First-principles data

We ran DFT (r2SCAN) on monoclinic Ta6Mo2Rh (C2/m, No. 12) and found that its bulk modulus is 235 GPa.